Calculations on Co3NiPt4Se16 (P1, no. 1) with HSE06 hybrid DFT yield a computed band gap of 0.00 eV.